Simulation summary

[G0W0 from r2SCAN] LiAlSiO₄ (C222₁), start: r²SCAN: lowest direct r2SCAN+G0W0 bandgap = 8.78 eV, offset of the smallest direct gap above the band gap in G0W0 starting from r2SCAN = 0.00 eV
[r2SCAN+rVV10 with independent particles and HSE06's gap, where absorption reaches 1 per μm] Cs₂LiIr(CN)₆ (Fm3̄m), gap: HSE06, wavelength: 589, thickness: 500 (remark: by direct transitions alone, 0.42 eV above the indirect gap): E(α = 1 μm⁻¹) = 7.14 eV
[DFT (r2SCAN)] WB (tungsten monoboride) (I4₁/amd): average volume per atom = 14.6 Å³/atom
[DFT (r2SCAN)] Ta₆CN₂ (P3̄m1): net magnetic moment μ = 0.00 μB per atom
[hybrid DFT (HSE06)] KTlSeO₃ (P3̄): computed Eg^dir = 3.48 eV
[PBEsol, on the structure from r2SCAN+rVV10] LaH(CN₂) (P2₁/m): PBEsol high-frequency dielectric constant = 5.23
[r2SCAN with spin-orbit coupling] double perovskite Sr₂CaUO₆: VBM spin splitting (r2SCAN) = 0.000 meV, Rashba spin-orbit coupling strength at the top of the valence band in r2SCAN = 0.00 eV Å, r2SCAN spin splitting at the conduction band minimum = 0.000 meV, Rashba parameter at the conduction band minimum (r2SCAN) = 0.00 eV Å, valley splitting energy at the top of the valence band with the r2SCAN meta-GGA = 0.000 meV
[r2SCAN+rVV10] Rb₈As₂Te₉ (P1̄) (remark: the crystal is unstable): −ΔE_rxn for O₂ uptake = 5.19 eV per molecule
[DFT (r2SCAN)] BaSrO₂ (Fd3̄m): net magnetic moment μ = 0.00 μB per atom
[DFT (r2SCAN)] CaCu₃Rh₄O₁₂ (Im3̄): mass density = 6.87 g/cm3, signed distance to the hull of all other phases (positive above) = 5 meV/atom, atomisation energy per atom = 4.61 eV atom⁻¹, total DOS at the Fermi energy = 0.49 per eV per atom
[DFT (r2SCAN)] Cs₂LuAlO₄ (P2₁): signed distance to the hull of all other phases (positive above) = 17 meV/atom
[DFT (r2SCAN)] K₂LiGaN₂ (Ibam): average volume per atom = 14.9 Å³/atom
[r2SCAN+U] LiCrTcO₄ (Pc): average volume per atom = 10.3 Å³/atom
[HSEsol] CsLaSiS₄ (P2₁2₁2₁): average volume per atom = 27.8 Å³/atom
[DFT (r2SCAN)] YNiGe (Pnma): ΔHf = -0.83 eV atom⁻¹
[DFT (r2SCAN)] Tl₉CeTe₆ (I4/m): ΔHf = -0.60 eV atom⁻¹